DFT results

According to r²SCAN, Ti2CrIr2CuGa2 (P-4m2) has a density of states within about 0.2 eV of the Fermi level of 0.421 states/eV per atom, a spin polarisation near the Fermi level of -26.22 % and a largest spin moment on one atom of 2.033 μB. According to PBEsol, Ni2AlB2 (nickel aluminum boride) (Cmmm) has a density of states within about 0.2 eV of the Fermi level of 0.238 states/eV per atom.